When a 5 ML film of WS2 with layer sequence (AbA)(BcB)(CaC)(AbA)(BcB) (site letters run upward through the stack, cations lowercase and anions uppercase) is calculated with DFT (LDA) (remark: not checked against measurements), the lattice constant (fixed at the lone layer's) is 3.131 Å, the electrostatic potential step (vacuum above minus below) is -316.3 mV and the out-of-plane 2D polarization (positive upward) is -2.801 pC/m.

When a 4 ML MoS2 film with layer sequence (AbA)(CaC)(BcB)(CbC) (site letters run upward through the stack, cations lowercase and anions uppercase) is calculated with r2SCAN+rVV10, the lattice constant (fixed at the lone layer's) is 3.171 Å.

We ran rev-vdW-DF2 on a stack of two identically oriented BN monolayers gliding from the Ab Bc to the Ab Ca arrangement (under -2% biaxial strain, stacking listed bottom to top, anions in uppercase) (remark: not checked against measurements) and found that its lattice constant (fixed at the lone layer's with this strain) is 2.459 Å, its change in the electrostatic potential step (vacuum above minus below) is -242.3 mV, its switchable 2D polarization (half the magnitude of the change in the vertical dipole per area) is 1.072 pC/m, its 2D elastic constant C11 of one layer is 328.9 N/m and its 2D elastic constant C12 of one layer is 90.1 N/m.

We ran rev-vdW-DF2 on a stack of α-In2Se3 (fourfold side down), α-In2Se3 (fourfold side up) and α-In2Se3 (fourfold side down) (bottom to top) in AbBcA BcAaB AbBcA stacking (site letters run upward through the stack, cations lowercase and anions uppercase) (remark: not checked against measurements) and found that its lattice constant (fixed at the lone layer's) is 4.057 Å, its interlayer binding energy (per interface) is 16.66 meV/Å², its electrostatic potential step (vacuum above minus below) is -1166.1 mV and its out-of-plane 2D polarization (positive upward) is -10.325 pC/m.

We ran DFT (LDA) on few-layer WSe2 (5 layers, stacked AbA BaB AbA BaB AbA) (site letters run upward through the stack, cations lowercase and anions uppercase) (remark: not checked against measurements) and found that its lattice constant (fixed at the lone layer's) is 3.252 Å, its electrostatic potential step (vacuum above minus below) is 0.0 mV and its out-of-plane 2D polarization (positive upward) is 0.000 pC/m.

We ran r2SCAN+rVV10 on a 4-layer stack of H-MoTe2 in AbA BcB AbA BcB stacking (site letters run upward through the stack, cations lowercase and anions uppercase) and found that its lattice constant (fixed at the lone layer's) is 3.536 Å.

We ran rev-vdW-DF2 on an antiparallel bilayer of PtS2 on HfS2 sliding from AbC AcB to AbC BaC stacking (sites lettered from the bottom, anions in capitals, strained to a common lattice) (remark: not checked against measurements) and found that its lattice constant is 3.580 Å, its change in the electrostatic potential step (vacuum above minus below) is -143.5 mV and its switchable 2D polarization (half the magnitude of the change in the vertical dipole per area) is 0.635 pC/m.

When 6L-MoSe2 in the AbA-BcB-AbA-BcB-AbA-BcB configuration (site letters run upward through the stack, cations lowercase and anions uppercase) is calculated with DFT (LDA) (remark: not checked against measurements), the lattice constant (fixed at the lone layer's) is 3.244 Å, the electrostatic potential step (vacuum above minus below) is -71.1 mV and the out-of-plane 2D polarization (positive upward) is -0.630 pC/m.

When a stack of MoS2, MoS2 and WS2 (bottom to top) in AbA BcB CaC stacking (stacking notation starts at the bottom, capitals mark anions, common in-plane lattice imposed on the layers) is calculated with rev-vdW-DF2 (remark: not checked against measurements), the lattice constant is 3.166 Å, the interlayer binding energy (per interface) is 22.57 meV/Å², the electrostatic potential step (vacuum above minus below) is -88.8 mV and the out-of-plane 2D polarization (positive upward) is -0.786 pC/m.

We ran rev-vdW-DF2 on a bilayer of WSSe (S-W-Se from the bottom) on MoSe2 sliding from AbA BcB to AbA CaC stacking (stacking notation starts at the bottom, capitals mark anions, common in-plane lattice imposed on the layers) (remark: not checked against measurements) and found that its lattice constant is 3.261 Å, its change in the electrostatic potential step (vacuum above minus below) is 128.6 mV and its switchable 2D polarization (half the magnitude of the change in the vertical dipole per area) is 0.569 pC/m.